First-principles data

ωB97M-V/SMD//B3LYP-D4 run on neutral aqueous hydrolysis of MoO2(OH)–OMoO2OH (a cluster mimicking MoO3) at the Mo–O bond, neat H₂O, hydrolytic route, 2 added explicit H₂O (remark: this method missed its lab check; the change with temperature is unreliable; the metal has fewer neighbors than in many solids, so may react far more easily than its film; the metal may hold too few waters; ωB97M-V's barriers on metals are below measured ones; forms with a further bridge, which can be much lower, were left out) finished: ΔG‡(80 °C, largest rise from reactants or any earlier minimum) = 41.9 kJ/mol, log10 of the Eyring rate constant per bond (s⁻¹) in pure water at 80 °C = 6.7, ΔG‡(160 °C, largest rise from reactants or any earlier minimum) = 57.5 kJ/mol, log10 of the Eyring rate constant per bond (s⁻¹) in pure water at 160 °C = 6.0
ωB97M-V/SMD//B3LYP-D4 run on aqueous cleavage of the Si-O bond of Si(OH)3-OAs(OH)2 (a cluster model of arsenic-doped oxide) by H3PO4 with H3O⁺, explicit solvation by 3 extra waters, 1 molar etchant in preassociated form, associative channel (remark: this method missed its lab check; the change with temperature is unreliable) finished: ΔG‡(80 °C, largest rise from reactants or any earlier minimum) = 70.6 kJ/mol, log10 k (Eyring, per bond, k in s⁻¹, 80 °C, 1 M preassociated etchant) = 2.4, ΔG‡(160 °C, largest rise from reactants or any earlier minimum) = 88.5 kJ/mol, log10 k (Eyring, per bond, k in s⁻¹, 160 °C, 1 M preassociated etchant) = 2.3
ωB97M-V/SMD//B3LYP-D4 run on aqueous cleavage of the Si-O bond of Si(OH)2-O in the ring Si(OH)2O(SiH2O)2 (a cluster model of strained SiO2) by HO2⁻ (keeping its O-O bond), 3 extra explicit H2O, [etchant] = 1 M, associative pathway (remark: this method missed its lab check; the change with temperature is unreliable) finished: ΔG‡(80 °C, largest rise from reactants or any earlier minimum) = 52.3 kJ/mol, per-bond log10 TST rate (rate in s⁻¹) for 1 M etchant at T = 80 °C = 5.1
ωB97M-V/SMD//B3LYP-D4 run on aqueous cleavage of the Si-O bond of Si(CH3)2-O in the ring Si(CH3)2O(SiH2O)2 (a cluster model of a low-k organosilicate) by HF with H3O⁺, direct reaction with 1 M pre-associated etchant without forming an adduct, 3 extra explicit solvent waters (remark: this method missed its lab check; the change with temperature is unreliable) finished: ΔG‡(80 °C, largest rise from reactants or any earlier minimum) = 94.2 kJ/mol, log10 k (Eyring, per bond, k in s⁻¹, 80 °C, 1 M preassociated etchant) = -1.1